Calculated properties

HSE06 + transition-state theory with r²SCAN prefactors gives V_O in amorphous In-Ga-Zn-O (In:Ga:Zn = 2:1:1 at. ratio) (structure 3, 171 atoms per cell) (remark: a learned potential made the glass; not checked against measurements) a base-10 logarithm of the diffusivity prefactor D0 in cm²/s in the +2 charge state, 100–400 °C of -0.2.
r²SCAN + transition-state theory predicts that V_O in amorphous In-Ga-Zn-O (In:Ga:Zn = 1:1:4 at. ratio) (structure 2, 156 atoms per cell) (remark: a learned potential made the glass; not checked against measurements; corrected for the glass's own relaxation) has a base-10 logarithm of the diffusivity prefactor D0 in cm²/s in the +2 charge state, 100–400 °C of 0.6.